Crystal & Space group & Case & experiment & Method & Strong-absorption onset (α = 10 μm⁻¹) [eV] & Reflectance at 589 nm [%] & Refractive index at 589 nm & k at 589 nm & Refractive index at 193 nm & k at 193 nm \\
\hline
Fr₂NaLiSe₂ & No. 115 & ε_[100] = -1.5%, uniaxial & - & r²SCAN & 3.573 & 14.65 & 2.240 & 0.000 & 1.579 & 1.273 \\
Föppl-structure LiO & - & ε_[11̄00] = +1.5%, uniaxial & - & TASK & 5.792 & 5.304 & 1.598 & 0.000 & 1.796 & 0.638 \\
BeAg₂SnTe₃S & No. 1 & - & - & HSE & 2.069 & 33.71 & 3.673 & 0.572 & 2.075 & 2.002 \\
thortveitite-type Mg₂As₂O₇ & - & under uniaxial strain of +2% in the [010] direction, other dimensions fixed & - & r²SCAN & 5.368 & 7.746 & 1.771 & 0.000 & 1.996 & 0.417 \\
Mg₂Ta₂O₇ & No. 12 & - & - & HSE & 6.088 & 8.929 & 1.852 & 0.000 & 2.534 & 0.460 \\
Sb₂S₃ & No. 167 & at a pressure of 1 GPa & Sb2S3 (Pnma) at ambient pressure: refractive index 3.308 (at 1550 nm, crystalline state, ellipsometry) & HSEsol & 2.277 & 36.94 & 4.097 & 0.102 & 1.283 & 2.447 \\
Mg₄ZnHgAs₄ & No. 156 & - & - & HSE & 2.031 & 38.94 & 4.229 & 0.598 & 1.324 & 2.616 \\
SnTe & No. 194 & initially wurtzite & SnTe (rock salt, Fm-3m): refractive index 6.5 (300 K) & DFT-LDA & 0.829 & 51.97 & 3.428 & 2.990 & 1.379 & 1.777 \\
zinc-blende MgSe & No. 216 & -3% isotropic strain within the (001) plane & unstrained MgSe (halite type, Fm-3m): refractive index 2.48 (at 589 nm) & DSH & 5.454 & 11.86 & 2.050 & 0.000 & 3.232 & 0.743 \\
Sr₂LaRuO₆ & No. 2 & - & - & TM & 2.148 & 25.82 & 3.000 & 0.421 & 2.305 & 1.315 \\
Cs₄Au₂PBi & No. 38 & keeping the Cs₄Ag₂PBi lattice & - & HSE & 2.180 & 29.45 & 3.346 & 0.286 & 1.170 & 1.130 \\
Sn2MgO3 & Pmn21 & +2% biaxial strain in the (001) plane, other dimensions held & - & r²SCAN & 2.248 & 24.37 & 2.934 & 0.200 & 1.703 & 1.047 \\
PbGe₂SSe₂ & No. 44 & at a pressure of 2 GPa & - & AK13 & 1.496 & 47.65 & 4.817 & 1.724 & 0.892 & 1.861 \\
NaCuSe & No. 67 & +2% isotropic strain within the (001) plane & - & GGA-PBEsol & 2.770 & 22.24 & 2.785 & 0.007 & 1.426 & 1.422 \\
PbZrS₃ & No. 221 & - & - & r2SCANh+SOC & 1.782 & 44.95 & 4.656 & 1.356 & 1.116 & 1.387 \\
thortveitite-type Sc₂Si₂O₇ & - & at a pressure of 10 GPa & Sc2Si2O7 (thortveitite, C2/m) at ambient pressure: refractive index 1.756 (single crystal, at 589 nm, least principal value) & HSE & 7.353 & 7.552 & 1.758 & 0.000 & 2.030 & 0.000 \\